Relaxed structures from a DFT study of Cu on Mg's site in MgZnSe2 (P-4m2)

They can include metastable forms and reference structures, such as a clean host or a free molecule. Learned potentials proposed many of the starting structures, and made any amorphous part.

A periodic cell (CuMg11Se24Zn12, charge +2, net moment 3 μB), relaxed in HSE06:
48
Lattice="-4.0806 -8.1612 -5.8158 4.0806 -8.1612 5.8158 -8.1612 4.0806 5.8158" pbc="T T T"
Zn -6.154 -6.169 -2.897
Se -2.053 -12.217 -1.531
Se -6.11 -8.179 -1.52
Se -2.051 -8.169 -1.489
Se -6.146 -4.115 -1.548
Se -2.078 -4.115 -1.533
Mg -4.088 -12.223 0.008
Mg -4.097 -8.186 0.04
Mg -8.164 -4.097 0.031
Mg -4.114 -4.114 0.009
Se 0 -14.404 1.459
Se -8.144 -6.144 1.516
Se -4.068 -6.141 1.533
Se 0.032 -6.108 1.547
Se -4.088 -2.058 1.502
Se -8.158 -2.042 1.506
Se 0.016 -1.917 1.457
Se -4.09 -10.231 1.584
Se 0.023 -10.225 1.552
Zn -2.024 -10.205 2.927
Zn -6.152 -10.149 2.921
Zn -10.142 -6.081 2.911
Zn -6.101 -6.115 2.916
Zn -2.028 -6.122 2.905
Zn -10.163 -2.089 2.903
Zn -6.121 -2.053 2.905
Zn -2.071 -2.015 2.887
Se -1.962 -8.157 4.292
Se 2.17 -8.162 4.343
Se -6.088 -8.15 4.317
Se -6.121 -4.082 4.293
Se -2.003 -4.058 4.252
Se -6.118 -0.016 4.3
Se -6.26 -12.248 4.363
Mg -8.145 -8.163 5.778
Mg -4.021 -8.161 5.808
Cu 4.067 -8.166 5.812
Mg -8.141 -4.084 5.819
Mg -4.059 -4.074 5.769
Mg -8.168 -0.007 5.771
Mg -4.08 -0.016 5.81
Mg 0.035 -8.149 5.875
Se -4.065 -6.105 7.319
Se -4.066 -2.059 7.337
Se -0.022 -6.089 7.36
Zn -6.073 -6.173 8.706
Zn -2.078 -6.166 8.733
Zn -6.076 -2 8.714

A periodic cell (CuMg11Se24Zn12, charge +3, net moment 2 μB), relaxed in DD-RSH-CAM with forces of up to 0.18 eV/Å left:
48
Lattice="-4.0806 -8.1612 -5.8158 4.0806 -8.1612 5.8158 -8.1612 4.0806 5.8158" pbc="T T T"
Zn -6.413 -6.214 -2.838
Se -6.062 -4.161 -1.588
Se -2.151 -12.078 -1.523
Se -6.116 -8.195 -1.518
Se -2.039 -8.171 -1.476
Se -2.011 -4.115 -1.424
Mg -8.158 -8.154 -0.006
Mg -4.096 -8.121 0.021
Cu -11.781 -4.515 0.014
Mg -4.115 -4.152 0.024
Mg -8.076 -4.099 -0.03
Se -0.693 -14.544 0.86
Se -8.1 -2.008 1.421
Se -0.034 -10.332 1.501
Se -4.073 -10.156 1.513
Se -8.136 -6.11 1.482
Se -4.049 -6.131 1.537
Se -4.077 -2.098 1.495
Se 0.042 -6.217 1.595
Se -0.051 -2.07 1.556
Zn -10.155 -6.03 2.834
Zn -2.078 -10.243 2.923
Zn -6.1 -10.094 2.877
Zn -6.094 -6.087 2.896
Zn -2.037 -6.136 2.943
Zn -6.091 -2.045 2.901
Zn -2.132 -2.072 2.956
Zn -9.626 -2.075 3.235
Se -6.078 -12.175 4.279
Se -1.913 -8.206 4.287
Se -6.042 -8.122 4.305
Se -6.162 -4.066 4.292
Se -2.092 -4.099 4.314
Se -6.133 -0.017 4.326
Se 2.283 -7.449 4.97
Mg -8.161 -8.079 5.568
Mg -3.971 -8.1 5.758
Mg -4.143 -4.044 5.787
Mg -0.107 -3.991 5.83
Mg -8.122 -4.155 5.852
Mg -8.091 -0.081 5.906
Mg -0.109 -8.164 6.016
Se -4.076 -6.077 7.318
Se -0.181 -6.036 7.332
Se -4.052 -2.029 7.336
Zn -6.103 -6.673 8.366
Zn -6.054 -1.757 8.624
Zn -2.123 -6.143 8.812

A periodic cell (CuMg11Se24Zn12, charge +2, net moment 3 μB), relaxed in DD-RSH-CAM with forces of up to 0.17 eV/Å left:
48
Lattice="-4.0806 -8.1612 -5.8158 4.0806 -8.1612 5.8158 -8.1612 4.0806 5.8158" pbc="T T T"
Zn -6.136 -6.148 -2.903
Se -2.034 -12.234 -1.507
Se -6.12 -8.177 -1.49
Se -2.024 -8.167 -1.471
Se -6.143 -4.106 -1.498
Se -2.054 -4.098 -1.518
Mg -4.075 -12.233 -0.01
Mg -4.073 -8.184 0.008
Mg -8.194 -4.089 0
Mg -4.089 -4.101 -0.011
Se 0.001 -14.353 1.517
Se 0.016 -10.226 1.523
Se -8.151 -6.132 1.514
Se -4.069 -6.139 1.536
Se 0.027 -6.1 1.515
Se -8.158 -2.046 1.504
Se -4.088 -2.047 1.506
Se 0.013 -1.981 1.509
Se -4.077 -10.218 1.563
Zn -6.142 -10.188 2.903
Zn -2.012 -10.21 2.92
Zn -10.171 -6.094 2.918
Zn -6.116 -6.12 2.907
Zn -2.012 -6.127 2.898
Zn -10.178 -2.076 2.911
Zn -6.128 -2.049 2.893
Zn -2.054 -2.03 2.889
Se -6.197 -12.249 4.341
Se -6.098 -8.167 4.328
Se -1.987 -8.161 4.322
Se 2.128 -8.165 4.324
Se -6.117 -4.082 4.311
Se -2.023 -4.069 4.293
Se -6.125 0 4.304
Mg -8.155 -8.183 5.804
Mg -4.034 -8.17 5.811
Mg 0.065 -8.152 5.813
Mg -8.143 -4.085 5.831
Mg -4.066 -4.08 5.789
Mg -8.176 0.013 5.786
Mg -4.089 -0.003 5.811
Se -4.079 -6.115 7.303
Se -0.013 -6.107 7.347
Se -4.071 -2.048 7.318
Zn -6.096 -6.144 8.711
Zn -2.071 -6.131 8.706
Zn -6.095 -2.026 8.718
Cu -4.087 -4.086 11.591

A periodic cell (CuMg11Se24Zn12, charge +1, net moment 2 μB), relaxed in DD-RSH-CAM:
48
Lattice="-4.0806 -8.1612 -5.8158 4.0806 -8.1612 5.8158 -8.1612 4.0806 5.8158" pbc="T T T"
Zn -6.155 -6.136 -2.89
Se -2.044 -12.239 -1.507
Se -6.126 -8.164 -1.497
Se -2.045 -8.161 -1.477
Se -6.152 -4.092 -1.507
Se -2.066 -4.083 -1.515
Mg -4.089 -12.234 0.011
Mg -4.098 -8.173 0.03
Mg -8.207 -4.088 -0.005
Mg -4.112 -4.09 0.006
Se -0.005 -14.36 1.519
Se -4.085 -10.214 1.528
Se 0.004 -10.224 1.513
Se -8.158 -6.125 1.512
Se -4.079 -6.123 1.511
Se 0.012 -6.089 1.51
Se -8.164 -2.043 1.499
Se -4.084 -2.037 1.492
Se 0.002 -1.972 1.517
Zn -6.134 -10.195 2.907
Zn -2.045 -10.209 2.919
Zn -10.172 -6.093 2.907
Zn -6.114 -6.12 2.91
Zn -2.043 -6.12 2.905
Zn -10.175 -2.063 2.905
Zn -6.124 -2.044 2.896
Zn -2.075 -2.022 2.912
Se -6.209 -12.25 4.324
Se -6.105 -8.167 4.314
Se -2.001 -8.161 4.301
Se 2.126 -8.162 4.31
Se -6.118 -4.077 4.304
Se -2.023 -4.071 4.288
Se -6.123 0.004 4.298
Mg -8.144 -8.19 5.789
Mg -4.05 -8.165 5.802
Mg 0.04 -8.153 5.815
Mg -8.14 -4.08 5.813
Mg -4.069 -4.074 5.789
Mg -8.165 0.029 5.768
Mg -4.094 0.002 5.812
Se -4.078 -6.112 7.297
Se -0.009 -6.116 7.323
Se -4.073 -2.044 7.312
Zn -6.096 -6.138 8.691
Zn -2.06 -6.127 8.706
Zn -6.092 -2.024 8.695
Cu -4.077 -4.075 11.555

A periodic cell (CuMg11Se24Zn12, net moment 1 μB), relaxed in DD-RSH-CAM:
48
Lattice="-4.0806 -8.1612 -5.8158 4.0806 -8.1612 5.8158 -8.1612 4.0806 5.8158" pbc="T T T"
Cu -4.086 -8.161 -5.804
Zn -6.136 -6.129 -2.908
Zn -2.056 -6.137 -2.928
Se -2.038 -12.231 -1.513
Se -6.123 -8.162 -1.504
Se -2.046 -8.156 -1.496
Se -6.132 -4.085 -1.509
Se -2.05 -4.084 -1.526
Mg -0.001 -12.276 0.005
Mg -4.077 -12.237 -0.004
Mg -4.088 -8.17 0.013
Mg 0.005 -8.16 0.006
Mg -8.184 -4.091 -0.01
Mg -4.086 -4.084 -0.007
Mg -0.008 -4.042 -0.013
Se -0.03 -14.361 1.485
Se -4.09 -10.211 1.523
Se 0.011 -10.215 1.505
Se -8.155 -6.124 1.506
Se -4.078 -6.121 1.508
Se 0.008 -6.096 1.493
Se -8.167 -2.049 1.497
Se -4.078 -2.037 1.493
Se 0.025 -1.96 1.477
Zn -6.135 -10.23 2.928
Zn -2.033 -10.205 2.905
Zn -10.191 -6.103 2.907
Zn -6.117 -6.131 2.913
Zn -2.029 -6.117 2.9
Zn -6.123 -2.046 2.898
Zn -2.027 -2.017 2.882
Se -6.173 -12.276 4.334
Se -6.121 -8.176 4.313
Se -2.022 -8.16 4.303
Se 2.088 -8.137 4.323
Se -6.119 -4.084 4.307
Se -2.024 -4.064 4.285
Se -6.126 -0.006 4.301
Mg -4.069 -8.168 5.807
Mg 0.025 -8.154 5.807
Mg -4.065 -4.075 5.797
Mg -4.089 -0.002 5.814
Se -4.08 -6.121 7.302
Se -0.01 -6.118 7.317
Se -4.076 -2.043 7.315
Zn -6.105 -6.103 8.728
Zn -2.052 -6.127 8.715
Zn -6.114 -2.031 8.717

A periodic cell (CuMg11Se24Zn12, charge -1), relaxed in DD-RSH-CAM:
48
Lattice="-4.0806 -8.1612 -5.8158 4.0806 -8.1612 5.8158 -8.1612 4.0806 5.8158" pbc="T T T"
Zn -2.091 -10.206 -2.943
Zn -6.075 -6.119 -2.949
Zn -2.095 -6.121 -2.942
Se -2.031 -12.241 -1.516
Se -6.126 -8.16 -1.512
Se -2.041 -8.163 -1.512
Se -6.129 -4.086 -1.504
Se -2.042 -4.082 -1.516
Mg 0.003 -12.281 0.016
Mg -4.065 -12.249 -0.004
Mg -4.083 -8.166 -0.011
Mg -0.008 -8.163 -0.003
Mg -8.207 -4.083 -0.029
Mg -4.079 -4.075 -0.01
Mg -0.009 -4.039 0.014
Se -0.002 -14.334 1.461
Se -4.08 -10.202 1.504
Se 0.005 -10.207 1.497
Se -8.165 -6.118 1.502
Se -4.078 -6.122 1.503
Se 0.008 -6.116 1.493
Se -8.167 -2.049 1.504
Se -4.079 -2.04 1.505
Se 0 -1.987 1.459
Zn -6.123 -10.251 2.937
Zn -2.031 -10.209 2.904
Zn 2.04 -10.158 2.939
Zn 2.042 -6.166 2.939
Zn -6.127 -6.127 2.905
Zn -2.023 -6.124 2.904
Zn -6.125 -2.031 2.901
Zn -1.989 -2.036 2.869
Se -6.179 -12.242 4.344
Se -6.116 -8.165 4.307
Se -2.029 -8.164 4.312
Se 2.091 -8.162 4.341
Se -6.119 -4.079 4.308
Se -2.035 -4.078 4.306
Se -6.13 0.005 4.306
Mg -4.076 -8.166 5.819
Mg 0.049 -8.158 5.799
Mg -4.074 -4.079 5.82
Mg -4.086 0.003 5.809
Se -4.081 -6.124 7.318
Se -0.001 -6.122 7.323
Se -4.08 -2.034 7.319
Zn -2.039 -6.071 8.749
Cu -4.085 -4.078 11.624

A periodic cell (CuMg11Se24Zn12, charge +2, net moment 1 μB), relaxed in DD-RSH-CAM:
48
Lattice="-4.0806 -8.1612 -5.8158 4.0806 -8.1612 5.8158 -8.1612 4.0806 5.8158" pbc="T T T"
Zn -6.374 -6.196 -2.954
Se -6.073 -4.167 -1.593
Se -2.154 -12.039 -1.545
Se -6.128 -8.161 -1.531
Se -2.024 -8.164 -1.463
Se -2.011 -4.119 -1.421
Mg -8.153 -8.16 0
Mg -4.108 -8.12 0.003
Mg -8.082 -4.108 -0.043
Mg -4.131 -4.137 0.017
Mg 0.07 -4.155 0.106
Se -0.624 -14.537 0.883
Se -8.082 -2.018 1.423
Se -0.043 -10.319 1.495
Se -4.083 -10.156 1.507
Se -8.123 -6.107 1.483
Se -4.053 -6.129 1.537
Se -4.059 -2.067 1.469
Se 0.061 -6.207 1.593
Se -0.032 -2.088 1.56
Zn -10.155 -6.014 2.827
Zn -2.085 -10.245 2.926
Zn -6.115 -10.11 2.874
Zn -6.097 -6.107 2.912
Zn -2.02 -6.131 2.932
Zn -6.06 -2.044 2.893
Zn -2.104 -2.06 2.954
Zn -9.637 -2.076 3.221
Se -6.051 -12.184 4.272
Se -1.932 -8.199 4.29
Se -6.082 -8.135 4.332
Se -6.147 -4.067 4.297
Se -2.088 -4.093 4.316
Se -6.136 -0.029 4.334
Se 2.315 -7.549 4.935
Mg -8.234 -8.131 5.611
Mg -3.989 -8.105 5.757
Mg -4.129 -4.03 5.807
Mg -0.073 -4.02 5.825
Cu -7.764 3.687 5.811
Mg -8.115 -4.141 5.867
Mg -0.045 -8.108 5.96
Se -4.093 -6.085 7.318
Se -0.223 -6.043 7.343
Se -4.088 -2.02 7.35
Zn -6.126 -6.657 8.384
Zn -2.142 -6.137 8.825
Zn -6.068 -1.811 8.757

A periodic cell (CuMg11Se24Zn12, charge +2, net moment 1 μB), relaxed in HSE06 with forces of up to 0.16 eV/Å left:
48
Lattice="-4.0806 -8.1612 -5.8158 4.0806 -8.1612 5.8158 -8.1612 4.0806 5.8158" pbc="T T T"
Zn -6.352 -6.198 -2.977
Se -2.156 -12.037 -1.567
Se -6.128 -8.16 -1.554
Se -6.091 -4.173 -1.605
Se -2.025 -8.16 -1.48
Se -2.014 -4.132 -1.441
Mg -8.151 -8.16 0
Mg -4.111 -8.117 0.001
Mg -8.12 -4.103 -0.043
Mg -4.133 -4.136 0.015
Mg 0.068 -4.124 0.102
Se -0.578 -14.583 0.892
Se -8.075 -2.015 1.439
Se -0.04 -10.322 1.509
Se -4.078 -10.153 1.519
Se -8.124 -6.106 1.498
Se -4.058 -2.066 1.487
Se 0.068 -6.191 1.611
Se -4.054 -6.128 1.553
Se -0.054 -2.026 1.551
Zn -10.17 -5.994 2.805
Zn -2.084 -10.246 2.93
Zn -6.111 -10.117 2.876
Zn -6.099 -6.107 2.913
Zn -2.019 -6.131 2.932
Zn -6.059 -2.041 2.896
Zn -2.101 -2.061 2.953
Zn -9.635 -2.081 3.215
Se -6.122 -12.169 4.279
Se -1.928 -8.199 4.281
Se -6.086 -8.139 4.311
Se -6.146 -4.066 4.281
Se -2.092 -4.094 4.304
Se -6.132 -0.025 4.318
Se 2.372 -7.593 4.931
Mg -8.231 -8.156 5.623
Mg -3.995 -8.104 5.758
Mg -4.133 -4.027 5.809
Mg -0.079 -4.015 5.826
Cu -7.744 3.667 5.813
Mg -0.017 -8.109 5.949
Mg -8.114 -4.135 5.867
Se -4.099 -6.084 7.333
Se -0.225 -6.041 7.362
Se -4.086 -2.02 7.374
Zn -6.123 -6.665 8.381
Zn -2.16 -6.124 8.842
Zn -6.062 -1.835 8.779
